{"compound": "BiCuIrO6", "space_group": "Pc", "method": "r2SCAN+U", "Cu NQCC (absolute value) [MHz]": 107, "highest Cu NQR frequency [MHz]": 60.3}
{"compound": "orthorhombic Na5CrCl8 (sodium chromium chloride)", "space_group": "Cmmm", "method": "r2SCAN+U+rVV10 shifted to the HSE06 gap", "index of refraction for a-polarized light (589 nm)": 1.67, "refractive index n along [010] at λ = 589 nm": 1.67, "n (E ∥ c, λ = 589 nm)": 1.68}
{"compound": "rhombohedral intermetallic Ca3AgZn8", "space_group": "R3m", "method": "DFT (r2SCAN)", "minimum Zn–Zn interatomic distance [Å]": 2.65, "NN Ca–Zn separation [Å]": 3.07, "NN Ag–Zn separation [Å]": 3.10}
{"compound": "monoclinic Br2Cl2NbORb", "space_group": "C2", "method": "r2SCAN+rVV10", "Rb 4p PDOS per atom integrated over occupied states": 6.0, "mean energy of the filled rubidium 4p states measured from the valence band edge [eV]": -9.03, "Nb 4d PDOS per atom integrated over occupied states": 2.9, "mean energy of the filled niobium 4d states measured from the valence band edge [eV]": -3.20, "O 2p PDOS per atom integrated over occupied states": 4.6, "mean energy of the filled oxygen 2p states measured from the valence band edge [eV]": -3.13}
{"compound": "orthorhombic LiScUS4 (lithium scandium uranium sulfide)", "space_group": "Imma", "method": "DFT (r2SCAN)", "U atomic magnetic moment μ(U) [μ_B]": 1.89}
{"compound": "cubic intermetallic MgTiRuIr", "space_group": "F-43m", "method": "DFT (r2SCAN)", "NN Mg–Ir separation [Å]": 2.66, "NN Ti–Ru separation [Å]": 2.66}
{"compound": "tetragonal YAg6Si2 (yttrium silver silicide)", "space_group": "P4/mmm", "method": "DFT (r2SCAN)", "atomic volume [Å³/atom]": 17.9}
{"compound": "W4Mo5", "space_group": "I4/mmm", "method": "DFT (r2SCAN)", "ε2^inter(0.5 eV)": 22, "ε2^inter(0.75 eV)": 23, "ε2^inter(1 eV)": 21, "ε2^inter(1.25 eV)": 18, "ε2^inter(1.5 eV)": 20, "ε2^inter(2 eV)": 29}
{"compound": "trigonal intermetallic Sr6RhPt", "space_group": "P-31c", "method": "DFT (r2SCAN)", "bandwidth of hyperbolic dispersion [eV]": 0.00, "interband ε2 averaged over 800–2500 nm": 27}
{"compound": "hexagonal B3H18LiMgN2", "space_group": "P6_3/m", "method": "hybrid DFT (HSE06)", "theoretical minimum vertical gap between the valence and conduction bands [eV]": 7.89, "theoretical SOC-corrected band gap [eV]": 7.89}
{"compound": "hexagonal intermetallic Sc3RhIn3Sn2", "space_group": "P-62m", "method": "DFT (r2SCAN)", "mean Bader basin volume V_Bader of Sc [Å3]": 13.2, "mean Bader basin volume V_Bader of Rh [Å3]": 23.4, "mean Bader basin volume V_Bader of In [Å3]": 22.6, "mean Bader basin volume V_Bader of Sn [Å3]": 33.3}
{"compound": "Sr2Pd4Zn3Ge", "space_group": "P-4m2", "method": "DFT (r2SCAN)", "mean Bader charge on strontium atoms [e]": 1.42, "mean Bader charge on palladium atoms [e]": -0.81, "mean Bader charge on zinc atoms [e]": 0.15, "mean Bader charge on germanium atoms [e]": -0.06}